compound; symmetry; system; theory; remark; E_surf [J/m^2]
MgNiSi; P4/nmm, #129; (100) surface plane, slab thickness = 9.6 Å; r2SCAN+rVV10; -; 1.51
Ag2BeSnTe4; I-42m, #121; (100) surface plane, slab thickness = 9.1 Å; DFT-PBEsol; -; 0.48
KRbS4Sb2; C2, #5; (100) surface plane, slab thickness = 11.4 Å; DFT-r2SCAN; -; 0.26
layered perovskite Sr2RuO4; I4/mmm; (100) surface, 7.7 Å film; SevenNet-l3i5 (machine-learned potential); -; 0.85
Sr5Si4; C2/m; (010) surface, 9.6 Å film; DFT-HSE06; doubtful: it includes the strain energy of another functional's geometry; 0.86
CuNbPt; P-6m2, #187; (11-20) surface plane, slab thickness = 4.3 Å; r2SCAN+SOC; doubtful: it includes the strain energy of another functional's geometry; 2.17
La2NiO6Ti; P21/c, #14; (010) surface plane, slab thickness = 5.5 Å; DFT-HSE06; -; 1.06
rhombohedral neodymium oxyfluoride; -; (11-20) surface plane, slab thickness = 3.9 Å; DFT-PBEsol; -; 0.77
Pd8Pt2Sn; C2/m, #12; (001) surface plane, slab thickness = 11.9 Å; optB88-vdW; doubtful: it includes the strain energy of another functional's geometry; 2.13
MgS3SeZn3; P3m1, #156; (11-20) surface plane, slab thickness = 5.8 Å; PET-MAD-S 1.6+D3(BJ) (machine-learned potential); -; 0.68
AsC2Hf4In; P-6m2, #187; (11-20) surface plane, slab thickness = 6.7 Å; DFT-PBEsol; -; 2.30
BaBiCdF; P4/nmm, #129; (100) surface plane, slab thickness = 6.9 Å; GAM; doubtful: it includes the strain energy of another functional's geometry; 0.34